DFT results

| Compound | Symmetry | System | Theory | Volume per atom [Å³/atom] |
|---|---|---|---|---|
| Mo2CuAl | P4/mmm | - | DFT-r2SCAN | 14.4 |
| MgPtTe | F-43m | - | DFT-r2SCAN | 21.4 |
| ordered In0.75Al0.25P0.5As0.5 | C2 | - | r2SCAN+SOC | 25.5 |
| SrPdH6 | R-3m | -0.75% uniaxial strain along [0001] | MACE-MPA-0 (machine-learned potential) | 10.4 |
| ZrSnO4 | C2/m | - | DFT-r2SCAN | 14.5 |
| Sc3CoAl3Ga2 | P-62m | - | GAM | 16.9 |
| InGa2As3 | Imm2 | - | DFT-r2SCAN | 24.5 |
| WMo2Se2Te4 | P3m1 | - | r2SCAN+rVV10+SOC | 24.6 |